First-principles data

Q: What does PBE give for NiZrSi2 [P4/mmm, No. 123] (on the lattice of TiNiSi2)?
A: The density of states within about 0.2 eV of the Fermi level is 0.402 states/eV per atom, the mean Fermi velocity is 5.156 10⁵ m/s and the largest spin moment on one atom is 0.000 μB.

Q: What does PBE give for TiAl2 [Cmmm] (+3.6% shear strain between [010] and [100])?
A: The density of states within about 0.2 eV of the Fermi level is 0.440 states/eV per atom, the energy relative to the unstrained cell is 5.209 meV/atom and the shear stress is 2.918 GPa.

Task: estimate the PBE result for CuAgTi2 [P4mm, No. 99].
Answer: density of states within about 0.2 eV of the Fermi level 0.611 states/eV per atom and mean Fermi velocity 3.600 10⁵ m/s

Task: estimate the PBEsol result for HfSi2CGe2 [P3m1, No. 156].
Answer: density of states within about 0.2 eV of the Fermi level 0.409 states/eV per atom

Q: What does PBEsol give for Ti2LaCsS6 [P-6m2, No. 187] (at 1.5 GPa)?
A: The density of states within about 0.2 eV of the Fermi level is 0.285 states/eV per atom.

Task: estimate the PBE result for AlNbTiC [P-3m1, No. 164] (+3.6% uniaxial strain along [0001], other dimensions held).
Answer: density of states within about 0.2 eV of the Fermi level 0.312 states/eV per atom, energy relative to the unstrained cell 15.02 meV/atom and uniaxial stress, positive in tension 9.143 GPa

Task: estimate the LDA result for NiRh2 [P-3m1, No. 164].
Answer: density of states within about 0.2 eV of the Fermi level 1.625 states/eV per atom, mean Fermi velocity 3.418 10⁵ m/s, spin polarisation near the Fermi level -6.67 % and largest spin moment on one atom 0.199 μB

Task: estimate the WC result for B2 rhodium aluminide [Pm-3m, No. 221] (at 6 GPa).
Answer: density of states within about 0.2 eV of the Fermi level 0.254 states/eV per atom and mean Fermi velocity 5.908 10⁵ m/s

Task: estimate the PBE+D3(BJ)+SOC result for PbGeBi2 [R3m, No. 160].
Answer: density of states within about 0.2 eV of the Fermi level 0.572 states/eV per atom and mean Fermi velocity 7.420 10⁵ m/s

Task: estimate the PBEsol result for NbHfP2 [P-6m2, No. 187] (+1.5% uniaxial strain along [1-100], other dimensions held).
Answer: density of states within about 0.2 eV of the Fermi level 0.431 states/eV per atom, energy relative to the unstrained cell 2.741 meV/atom and uniaxial stress, positive in tension 3.651 GPa

Q: What does PBEsol give for L10 NiFe [P4/mmm] (+1.5% biaxial strain in the (001) plane, other dimensions held)?
A: The density of states within about 0.2 eV of the Fermi level is 0.647 states/eV per atom, the mean Fermi velocity is 4.572 10⁵ m/s, the spin polarisation near the Fermi level is -43.89 %, the largest spin moment on one atom is 2.619 μB, the energy relative to the unstrained cell is 5.836 meV/atom and the mean in-plane stress, positive in tension is 6.530 GPa.
In experiments on unstrained Fe0.5Ni0.5 (alloy, Fm-3m), the ordered moment is 2.54 μB (single crystal, for Fe, 300 K, disordered, neutron scattering).

Q: What does LDA give for Ni2PAsSe6 [Cm, No. 8] (-3.6% biaxial strain in the (001) plane)?
A: The density of states within about 0.2 eV of the Fermi level is 0.645 states/eV per atom, the energy relative to the unstrained cell is 27.17 meV/atom and the mean in-plane stress, positive in tension is -6.363 GPa.

Task: estimate the PBE result for Sc2CuO3S [P-6m2].
Answer: density of states within about 0.2 eV of the Fermi level 0.357 states/eV per atom

Q: What does PBE give for SrGeTeSe6 [P312] (remark: doubtful)?
A: The density of states within about 0.2 eV of the Fermi level is 0.537 states/eV per atom.

Task: estimate the PBEsol result for PtSnTe4 [P2/m, No. 10] (-2.4% uniaxial strain along [010]).
Answer: density of states within about 0.2 eV of the Fermi level 0.382 states/eV per atom, energy relative to the unstrained cell 3.691 meV/atom and uniaxial stress, positive in tension -1.744 GPa

Q: What does WC give for Cu5Ag2Co [P3m1, No. 156]?
A: The density of states within about 0.2 eV of the Fermi level is 0.486 states/eV per atom, the spin polarisation near the Fermi level is -38.56 % and the largest spin moment on one atom is 1.671 μB.

Task: estimate the LDA result for Al2In2N3P [Pmm2, No. 25] (+3% uniaxial strain along [100]).
Answer: density of states within about 0.2 eV of the Fermi level 0.060 states/eV per atom, energy relative to the unstrained cell 5.914 meV/atom and uniaxial stress, positive in tension 4.265 GPa

Task: estimate the MS2 result for SnGeTe2 [Pmc2_1, No. 26].
Answer: density of states within about 0.2 eV of the Fermi level 0.025 states/eV per atom

Task: estimate the PBEsol result for PdPtCo6 [P4/mmm, No. 123].
Answer: density of states within about 0.2 eV of the Fermi level 1.159 states/eV per atom, spin polarisation near the Fermi level -72.19 % and largest spin moment on one atom 1.764 μB

Task: estimate the PBEsol result for hafnium disilicide [Fddd, No. 70].
Answer: density of states within about 0.2 eV of the Fermi level 0.305 states/eV per atom

Task: estimate the LAK result for Sb2FeAlO6 [C2/m, No. 12].
Answer: density of states within about 0.2 eV of the Fermi level 0.259 states/eV per atom and spin polarisation near the Fermi level -57.85 %

Q: What does LDA give for CsCl-type TaRu?
A: The density of states within about 0.2 eV of the Fermi level is 1.446 states/eV per atom and the mean Fermi velocity is 3.259 10⁵ m/s.

Q: What does PBE give for Hf5C2N3 [R-3m, No. 166] (-3% biaxial strain in the (0001) plane)?
A: The density of states within about 0.2 eV of the Fermi level is 0.231 states/eV per atom, the energy relative to the unstrained cell is 38.59 meV/atom and the mean in-plane stress, positive in tension is -17.48 GPa.

Task: estimate the revTPSS result for VBiN2F2 [Cmmm, No. 65] (+2.25% shear strain between [001] and [100]).
Answer: density of states within about 0.2 eV of the Fermi level 0.261 states/eV per atom, spin polarisation near the Fermi level -3.48 % and largest spin moment on one atom 1.166 μB

Task: estimate the PBE result for TaTiSiGe [Pmm2, No. 25].
Answer: density of states within about 0.2 eV of the Fermi level 0.486 states/eV per atom

Q: What does LDA give for NiAg2PtSi4 [Pm, No. 6]?
A: The density of states within about 0.2 eV of the Fermi level is 0.308 states/eV per atom.

Q: What does PBE give for bismuth oxytelluride [I4/mmm, No. 139]?
A: The density of states within about 0.2 eV of the Fermi level is 0.037 states/eV per atom.

Q: What does PBEsol give for diplatinum silicide [P-62m, No. 189] (-2.4% biaxial strain in the (0001) plane)?
A: The density of states within about 0.2 eV of the Fermi level is 0.207 states/eV per atom, the energy relative to the unstrained cell is 11.08 meV/atom and the mean in-plane stress, positive in tension is -5.576 GPa.

Task: estimate the LDA result for double perovskite Mn2LaBaO6 (no spin).
Answer: density of states within about 0.2 eV of the Fermi level 1.156 states/eV per atom

Q: What does LDA give for TaPbSe2 [P-6m2] (+6.75% shear strain between [0001] and [1-100])?
A: The density of states within about 0.2 eV of the Fermi level is 0.444 states/eV per atom and the mean Fermi velocity is 4.784 10⁵ m/s.

Q: What does PBE give for Mo2Ag2Cu [I4mm] (+6.75% shear strain between [100] and [001])?
A: The density of states within about 0.2 eV of the Fermi level is 0.765 states/eV per atom, the energy relative to the unstrained cell is 17.98 meV/atom and the shear stress is 5.445 GPa.

Q: What does PBE give for TaNbC2 [P-6m2]?
A: The density of states within about 0.2 eV of the Fermi level is 0.449 states/eV per atom.